{"formula": "B at the Σ7 (0001) twist grain boundary in hcp Ru", "case": "one segregated atom for every 1.33 nm² of boundary", "xc": "DFT-PBEsol", "remark": "the same calculation in r2SCAN missed its lab check", "solute binding energy at the most stable site relative to an interstitial site in bulk Ru, negative if bound [eV]": -1.35}